Simulation summary

formula & case & method & remark & result \\
\hline
CH$_{2}$CCHCCH(ads) → CHCCHCCH(ads) + H(ads) on the Mo(110) surface & - & RPBE//rev-vdW-DF2 & - & activation barrier from the adsorbed reactant 0.23 eV; energy of the transition state relative to the gas-phase reactant -4.23 eV \\
CH$_{2}$C(CH$_{2}$)N(ads) → CH$_{2}$CN(ads) + CH$_{2}$(ads) on mixed-terminated (Ni/Si) NiSi(111) & - & RPBE//rev-vdW-DF2 & the surface itself rearranges & activation barrier from the adsorbed reactant 2.02 eV \\
step with initial state cyclo[C(C(CH$_{2}$)$_{2}$)CH(O)CHC(CH$_{2}$)CHCH]* and final state cyclo[C(C(CH$_{2}$)$_{2}$)CH(O)CHC(CH)CHCH]* + H* on Ru (0001) & - & RPBE//rev-vdW-DF2 & - & activation barrier from the adsorbed reactant 1.11 eV \\
carbon-depositing step CNH$_{2}$* → NH$_{2}$* + C* on aluminum-terminated Al$_{3}$Ti(110) & - & optB88-vdW//rev-vdW-DF2 & the same calculation in rev-vdW-DF2 missed its lab check & activation barrier from the adsorbed reactant 0.82 eV \\
the reaction Ir(cod)* → Ir* + cod* on Si-terminated IrSi(011) (axes b < a < c) & cod: 1,5-cyclooctadiene & RPBE//rev-vdW-DF2 & only an estimate, as no saddle converged & activation barrier from the adsorbed reactant 2.24 eV \\
reaction Al(hfac)I* → Al(hfac)* + I* on Al-terminated θ-CuAl2(001) & hfac: hexafluoroacetylacetonate & RPBE//rev-vdW-DF2 & the top lies below the separated reactants or products & activation barrier from the adsorbed reactant 0.62 eV \\
SiH$_{3}$SiH$_{2}$(ads) → SiH$_{3}$(ads) + SiH$_{2}$(ads) on mixed-terminated (Co/Si) CoSi$_{2}$(110) & - & optB88-vdW//rev-vdW-DF2 & the same calculation in rev-vdW-DF2 missed its lab check; a bond is so stretched that an adsorbate may be little more than its pieces; the barrier may be far too high, as the path may not begin at the reactant's lowest pose; an earlier saddle may be higher & activation barrier from the adsorbed reactant 0.49 eV \\
reaction SiClI2* → SiClI* + I* on Si-terminated ZrSi2(021) (axes c < a < b) & - & optB88-vdW//rev-vdW-DF2 & the same calculation in rev-vdW-DF2 missed its lab check & activation barrier from the adsorbed reactant 0.28 eV \\
CH$_{3}$CH(CH$_{2}$)OH(ads) → CH$_{2}$CH(CH$_{2}$)OH(ads) + H(ads) on the Ir(111) surface & - & r2SCAN+rVV10//rev-vdW-DF2 & the same calculation in rev-vdW-DF2 missed its lab check & activation barrier from the adsorbed reactant 0.48 eV \\
decomposition AlH$_{3}$Br* → AlH$_{3}$* + Br* over Al-terminated γ-TiAl(110) & - & optB88-vdW//rev-vdW-DF2 & the same calculation in rev-vdW-DF2 missed its lab check; a bond is so stretched that an adsorbate may be little more than its pieces & activation barrier from the adsorbed reactant 0.59 eV \\
the reaction CH3NCH* → CH3NC* + H* on Rh(111) & - & rev-vdW-DF2 & this method missed its lab check & activation barrier from the adsorbed reactant 0.77 eV \\
the reaction CH3Cl* → CH3* + Cl* on Si-terminated Mo3Si(110) & - & optB88-vdW//rev-vdW-DF2 & the same calculation in rev-vdW-DF2 missed its lab check & activation barrier from the adsorbed reactant 0.90 eV; energy of the transition state relative to the gas-phase reactant 0.35 eV \\
elementary step CH$_{2}$CCHC(CH$_{2}$)OH* → CH$_{2}$CCHC(CH$_{2}$)O* + H* on the Si-terminated (011) surface of PtSi (axes b < a < c) & - & r2SCAN+rVV10//rev-vdW-DF2 & the same calculation in rev-vdW-DF2 missed its lab check; the barrier may be too low, as DFT didn't follow the whole path & activation barrier from the adsorbed reactant 0.45 eV; energy of the transition state relative to the gas-phase reactant -3.01 eV \\
CH$_{3}$NH(ads) → CH$_{2}$NH(ads) + H(ads) on the Cu(111) surface & - & RPBE//rev-vdW-DF2 & - & activation barrier from the adsorbed reactant 1.17 eV \\
cleavage of hydrogen from surface-bound CH$_{4}$, with CH$_{3}$ and H both staying adsorbed, on NiSi$_{2}$(111) terminated by silicon & - & RPBE//rev-vdW-DF2 & - & activation barrier from the adsorbed reactant 1.86 eV; energy of the transition state relative to the gas-phase reactant 1.91 eV \\
CH$_{3}$C_ads → CH$_{2}$C_ads + H_ads on silicon-terminated tetragonal WSi$_{2}$(112) & - & optB88-vdW//rev-vdW-DF2 & the same calculation in rev-vdW-DF2 missed its lab check & activation barrier from the adsorbed reactant 1.29 eV \\
Nb(CH$_{3}$)Cl* → NbCl* + CH$_{3}$* on Si-terminated NbSi$_{2}$(10$\bar{1}$2) & - & RPBE//rev-vdW-DF2 & - & activation barrier from the adsorbed reactant 0.50 eV \\
reaction Mo((CH3)3CN)2(N(CH3)2)2(NH3)* → Mo((CH3)3CN)2(N(CH3)2)(NH3)* + N(CH3)2* on Mo/N-terminated β-Mo2N(001) & - & rev-vdW-DF2 & this method missed its lab check; the program warned about an electronic state & activation barrier from the adsorbed reactant 0.79 eV \\
decomposition of N(CH$_{3}$)$_{2}$* to CH$_{3}$NCH$_{2}$* + H* over silicon-terminated C54 TiSi$_{2}$(111) with additional preadsorbed silicon (8.8 atoms/nm²) & periodic surface cell of 1.36 square nanometres & rev-vdW-DF2 & this method missed its lab check on clean surfaces' barriers & activation barrier from the adsorbed reactant 1.40 eV; reverse activation barrier from the separately adsorbed products 1.04 eV; energy of the transition state less that on the clean surface, both relative to the gas 0.33 eV \\
reaction Mo((CH3)3CN)2(N(CH3)2)2* → Mo((CH3)3CN)2(N(CH3)2)* + N(CH3)2* on Si-terminated tetragonal MoSi2(112) precovered with 15.7 Si per nm² & periodic surface cell of 1.65 square nanometres & rev-vdW-DF2 & this method missed its lab check on clean surfaces' barriers; the surface itself rearranges; the layer rearranges into a lower form than its reference; the search may have missed a lower arrangement of the layer; the layer is metastable & activation barrier from the adsorbed reactant 0.28 eV; energy of the transition state relative to the gas-phase reactant -2.49 eV \\
TiNF$_{2}$* → TiNF* + F* on N/Ti-terminated TiN(100) & - & rev-vdW-DF2 & this method missed its lab check & activation barrier from the adsorbed reactant 2.03 eV \\
CH$_{2}$NCH* → CHNCH* + H* on Al/Ir-terminated IrAl(110) & - & RPBE//rev-vdW-DF2 & - & activation barrier from the adsorbed reactant 0.54 eV \\
the reaction Si2* → 2 Si* on Si-terminated TaSi2(10-12) & - & RPBE//rev-vdW-DF2 & the surface itself rearranges; the saddle has no imaginary mode on a rigid slab & activation barrier from the adsorbed reactant 0.76 eV \\